Computed values

Experiment gives Li2CO3 (monoclinic, C2/c) a density of 2.11 g/cm³. According to r²SCAN, Li2CO3 [C2] has a density of 2.04 g/cm³, an energy above competing phases of 50 meV/atom and a cohesive energy of 5.19 eV/atom.

At the r²SCAN level, CoFeW$_4$B$_4$ [P4/m] shows a density of 14.30 g/cm³, an energy above competing phases of 49 meV/atom, a cohesive energy of 6.95 eV/atom and a states at Fermi level of 0.32 per eV per atom.

According to r²SCAN, Ir$_2$Mo [Immm] has a density of 18.23 g/cm³, an energy above competing phases of 122 meV/atom, a cohesive energy of 6.87 eV/atom and a states at Fermi level of 0.79 per eV per atom.

According to r²SCAN, Gd2IrPt3 [R-3m] has a density of 16.23 g/cm³, a cohesive energy of 6.41 eV/atom and a states at Fermi level of 0.85 per eV per atom.

At the r²SCAN+rVV10 level, Ba3Si2As4 [C2/c] shows a density of 4.69 g/cm³, an energy above competing phases of -10 meV/atom and a cohesive energy of 4.17 eV/atom.

According to r²SCAN, Au$_2$BaGe$_2$ [P4/nmm] has a density of 9.88 g/cm³, an energy above competing phases of 2 meV/atom, a cohesive energy of 3.85 eV/atom and a states at Fermi level of 0.41 per eV per atom.

According to r²SCAN, CaFeO3 [Pnma] has a density of 4.53 g/cm³, an energy above competing phases of -27 meV/atom and a cohesive energy of 5.33 eV/atom.

According to r²SCAN+U, MnReCl6 [R3] has a density of 3.65 g/cm³ and an energy above competing phases of -34 meV/atom.